Within PBEsol at r2SCAN's lattice, a H–Mg defect pair (H_{i}–Mg_{Zn}) in zinc monoxide (charge +1, Cs symmetry, local vibrational mode: the 2nd highest of 7 found about its light atoms, a bend or wag of H across its bond to O) is found to have a harmonic wavenumber of 659 cm-1.
Within CCSD(T)//ωB97X-D3(BJ), the gas-phase dissociative electron attachment e⁻ + TaCl → Ta + Cl⁻ (remark: not checked against measurements; a ground state's spin is unsure; an atom's spin-orbit lowering may be too small) is found to have a thermochemical threshold energy at 0 K of 0.76 eV.
Within r2SCAN, Ru substituting for Co at the Σ11 (113)[1-10] symmetric tilt grain boundary in fluorite CoSi2 (substituting for Co 1.3 Å from the boundary plane, one solute atom per 0.94 nm²) (remark: not checked against measurements) is found to have a segregation energy from a substitutional site in bulk CoSi2 (negative if bound) of -0.79 eV.
one Cs atom on a perfect, vacancy-free 1T-HfS2 ML sheet (freestanding) was studied in r2SCAN+rVV10 (remark: this method missed its lab check), where its binding energy (at its deepest site, against the free atom, positive if bound) equals 3.00 eV and its energy relative to bulk Cs (at its deepest site) equals -2.22 eV.
Within HSE06 on r2SCAN geometries, an O atom (bonded to 2 In and 2 Zn; 3.02 Å from the defect) at an O vacancy (charge 0; the missing O was bonded to 2 In and 2 Zn; nearest metals In at 1.7 Å, Zn at 2.3 Å, In at 2.5 Å, Zn at 2.6 Å and Zn at 3.1 Å) in amorphous InZnO_x (In/Zn = 1/3) (remark: such values missed their lab check; a learned potential made the glass; it may ionize in a larger cell; includes a lasting rearrangement of the glass) is found to have a quadrupole coupling C_Q of ¹⁷O of 1.82 MHz.
The reaction Hf(NMe3)2* + 4 Cl* → Hf vacancy + HfCl4(NMe3)2(g) at a top Hf atom (originally bonded to 4 O and 3 Cl) on chlorinated m-HfO2(-111), Cl areal density 9.2 × 10¹⁴ cm⁻² (1.31 nm² cell) was studied in ωB97M-V//r2SCAN+rVV10 (remark: not checked against measurements; a state may be metastable; includes the strain of a crowded layer; may include a rearrangement of the surface), where its desorption energy of the etch product equals 1.76 eV.
Within HSE06, Ni_Pt defect in a free-standing 1T-PtS2 monolayer (remark: such sites, shapes and spins missed their lab check) is found to have a distance from the Ni atom to its nearest neighbour, S (charge -1) of 2.28 Å, a Bader charge of the Ni atom (charge -1) of 0.82 e, a net spin moment (charge -2) of 2 μB, a distance from the Ni atom to its nearest neighbour, S (charge -2) of 2.44 Å and a Bader charge of the Ni atom (charge -2) of 0.90 e.
Within rev-vdW-DF2, CH2CHCH(ads) on O-precovered Mo(110) with an O areal density of 9.1 × 10^14 cm⁻² (1.75 nm² cell) (remark: this method missed its lab check on clean surfaces; the clean surface's cell may differ in width) is found to have a change in adsorption energy from the clean surface (positive if weaker) of 1.07 eV.